Calculated properties

Within MACE-MPA-0 (machine-learned potential), a (10-10)-oriented RuSc6P2 surface [P-62m, no. 189] (film 12.4 angstroms in thickness) is found to have a γ_surf of 1.04 J m-2.

SnNbBa2O6 [Fm-3m, no. 225] was studied in MS2, where its density of states N(E) averaged over approximately E_F ± 0.4 eV equals 0.190 states/eV per atom.

scheelite-type WBaO4 [I4_1/a, no. 88] was studied in WC, where its G_H equals 25.23 GPa, its isotropic Young's modulus in the Voigt–Reuss–Hill (VRH) scheme equals 66.92 GPa, its c11 equals 97.58 GPa, its c12 equals 61.51 GPa, its c13 equals 45.39 GPa and its c33 equals 84.31 GPa.

Within HSE06, a (001) film of NaSbS2 (about 11 Å thick, with Li for the outermost Na) is found to have a theoretical direct band gap of 0.982 eV.

Within PBEsol, MoW2TaP4 [P-6m2, no. 187] is found to have a theoretical energy band gap of 0.00 eV.

S substituting for Se in YSeO3F [P21/c] (1 in 4) was studied in HSE06, where its substitutional energy equals -1.08 eV.

Within PET-MAD-S 1.6 (machine-learned potential), a (010)-oriented Al4Cu2Ti3 surface [C2/m, no. 12] (film 8.5 angstroms in thickness) is found to have a γ_surf of 1.76 J m-2.

Molybdenum at the tungsten position (Mo_W) in Al3W [Pmm2, no. 25] (substitution level 1/8) was studied in PBEsol+DMFT, where its long-time d-shell moment in the paramagnet (maximum over sites) equals 0.084 μB and its largest unscreened (instantaneous) d-shell local moment equals 1.704 μB.

Within r²SCAN, Ti6PbSrO14 [Pm, no. 6] is found to have a directional harmonic mean hole mass ⟨1/m_h*⟩⁻¹ of 1.827 mₑ, a 50th-percentile optical transition energy of 6.554 eV and a formation energy referenced to the P21/m phases of PbTi3O7 and SrTi3O7 of -1.030 meV per atom.

A neutral Au vacancy (site 3 of 4) in Au9AgIn2 [P4/mmm] (24-atom cell, from the pure elements) was studied in PBEsol, where its E_f equals 0.40 eV.

A neutral vacancy on the zinc sublattice (V_Zn) in ZnCd2MgO4 [P2/m, no. 10] (32-atom supercell) was studied in r²SCAN, where its average outward breathing displacement of the defect's nearest neighbours equals 0.197 Å and its maximum host-atom displacement equals 0.202 Å.

a (110)-oriented AgTiZr surface [P4/nmm, no. 129] (film 9.8 angstroms in thickness) was studied in HSE06, where its workfunction equals 3.99 eV.